RPBE predicts that K segregated at the Σ9 (221)[1-10] symmetric tilt grain boundary in fcc Au (one segregated atom for every 0.77 nm² of boundary) (remark: the same calculation in r2SCAN missed its lab check) has an energy change on moving the solute from a substitutional site in bulk Au to the most stable segregation site of -0.98 eV.